First-principles data

* monoclinic Al5Ru3 (P2/m): hybrid DFT (HSE06) calculated band gap 0.0 eV
* rhombohedral AgMgCl3 (R-3), (0001) in-plane biaxial strain of +4.5%, no out-of-plane cell relaxation: r2SCAN0 calculated band gap 5.7 eV
* orthorhombic AgMn3Ca2Ge4 (C222): DFT (LDA) calculated band gap 0.0 eV
* orthorhombic TaCs3S2Se2 (Fmm2): hybrid DFT (HSE06) calculated band gap 3.4 eV
* tetragonal Ga3LaMg4 (P4/mmm): hybrid DFT (HSE06) calculated band gap 0.0 eV
* monoclinic V4I5Br3 (Cm): HSE06+D3(BJ) (remark: not the ground state) calculated band gap 3.6 eV
* orthorhombic Sn2ScY (Amm2): DFT (r2SCAN) calculated band gap 0.0 eV
* tetragonal Hg3ZnSe4 (I-42m): r2SCANh+SOC (remark: doubtful: the k-mesh, or the interpolation on it, may be too coarse) calculated band gap 0.3 eV